Calculated properties

Compound & Symmetry & Functional & Result \\
\hline
K5Pr4Si4O16F & I-4, #82 & r²SCAN & conduction-band density-of-states effective mass 0.86 m_0; effective density of states in the conduction band at 300 K 2e+19 per cm³; energy distance from the lowest conduction band to the next 0.06 eV; effective mass of holes 13 m_0; m*_DOS,h 13 m_0; valence-band effective DOS at 300 K 1.1e+21 per cm³ \\
YInTe2 & P2/m, #10 & r2SCAN with spin–orbit coupling & valence-band spin splitting Δ_v 0.00 meV; linear-in-k valence-band spin-splitting parameter 0.00 eV Å; CB spin splitting 0.00 meV; spin-splitting coefficient α_CB 0.00 eV Å \\
Ag5Ga2Sn2 & P-1, #2 & r²SCAN & DOS at the Fermi level (SOC included) 0.28 per eV per atom \\
Cr2NiRh6 & C2/m, #12 & r²SCAN & Cr 3d partial density of states at the Fermi level per eV per Cr atom 0.86; Ni 3d partial density of states at the Fermi level per eV per Ni atom 1.03; Rh 4d partial density of states at the Fermi level per eV per Rh atom 0.81 \\
Mg2Ni3As & P6_3/mmc, #194 & r²SCAN & shortest Ni–As bond length 2.38 Å; shortest Mg–Ni bond length 2.73 Å \\
LiNiPaSe3 & P2_1/m, #11 & r²SCAN & absolute value of the nuclear quadrupole coupling constant of nickel 17.4 MHz; highest-frequency Ni NQR line 8.70 MHz \\
La2Pt3Sn & P6_3/mmc, #194 & r²SCAN & La 5d orbital occupancy per atom 1.9; occupied La 5d band center relative to the Fermi level -2.84 eV; La 4f orbital occupancy per atom 0.2; occupied La 4f band center relative to the Fermi level -2.10 eV; Pt 5d orbital occupancy per atom 9.0; occupied Pt 5d band center relative to the Fermi level -3.26 eV \\
NiPt3 & Pmm2, #25 & r²SCAN & interband ε_2 averaged over 800–2500 nm 62 \\